First-principles data

Formula  Symmetry  System  experiment  Functional  Remark  Formation energy per atom [eV atom⁻¹]
Al5GaP6  P3m1  -  -  r2SCAN  doubtful: it includes the strain energy of another functional's geometry  -0.71
Cd2SeSO8  Amm2  -  -  LDA  doubtful: it includes the strain energy of another functional's geometry  -1.25
Se8TaTi2V  Cmm2  -  -  PBE  doubtful: it includes the strain energy of another functional's geometry  -0.76
C2HfSi2Sn  P3m1  -  -  PW91+SOC  doubtful: it includes the strain energy of another functional's geometry  0.10
AsB2N  P-6m2  -  -  LDA  -  0.61
NbO6PbSr2  P4/mmm  -  -  MACE-MPA-0 (machine-learned potential)  -  -2.41
cubic lead titanium oxide  -  -  PbTiO3 (macedonite, P4mm): formation enthalpy = -1198.7 kJ/mol (298.15 K)  SCAN  -  -2.59
Ga2In2P3Sb  Amm2  -  -  TPSS  doubtful: it includes the strain energy of another functional's geometry  -0.18
Au4Hf3  R-3  -  -  SevenNet-0 (machine-learned potential)  -  -0.53
Ag4AuCuIn2  Pmm2  -  -  SevenNet-0 (machine-learned potential)  -  -0.04
InGaSe2  P3m1  -  -  PBE+D3(BJ)  -  -0.51
YSc4N5  R-3m  -  -  PBEsol  -  -2.02
NaRbSn2I6  P4/mmm  -  -  PET-OMat-S (machine-learned potential)  -  -0.89
STeZn2  P-4m2  -  -  PBE  -  -0.57
Sn2GeSi5  Pmm2  -  -  PBEsol  -  0.09
Cr2N7Ti5  C2/m  C2/m chemical order, 38% hetero-pairs  -  SevenNet-0 (machine-learned potential)  -  -1.38